First-principles data

Task: estimate the HSE06-D3(BJ)//r2SCAN+rVV10 with a ωB97M-V cluster correction result for the etch step (*Si)2(*SiCl)Si• + CHF3(g) → (*Si)2(*SiCl)SiF + CHF2(g) (the dangling bond taking F from CHF3) on Cl-terminated Si(100)-(2×1) (one Cl per dimer atom) (A_cell = 1.18 nm²) (remark: not checked against measurements).
Answer: E_ads = E(surface + reactant) − E(surface) − E(reactant) -0.15 eV, reaction energy from separated reactants to separated products -0.25 eV, final-state energy relative to the separated reactants (products still adsorbed) -0.36 eV and desorption energy of the gas-phase product 0.11 eV

Q: What does r2SCAN+rVV10 give for the reaction Hf-O-H* + SiH3(NiPr2) → Hf-O-SiH3* + HNiPr2 (next cycle's ligand exchange; following O-H* + HfCl4 → O-HfCl3* + HCl and then O-HfCl3* + H2O → O-HfCl2(OH)* + HCl and then O-HfCl2(OH)* + H2O → O-HfCl(OH)2* + HCl and then O-HfCl(OH)2* + H2O → O-Hf(OH)3* + HCl; the grafted Hf is bonded to one O and one OH of the surface) on α-cristobalite SiO2(101) with 4.9 single silanols per nm² (1.63 nm² cell) (remark: not checked against measurements)?
A: The adsorption energy before reaction, E(adsorbed) − E(separated) is -0.86 eV, the reaction energy from separated reactants to separated products is -0.75 eV, the reaction energy at the most stable site found, from separated reactants to separated products is -0.86 eV, the reaction energy excluding product desorption (separated reactants to adsorbed products) is -1.53 eV and the desorption energy of the gaseous product is 0.78 eV.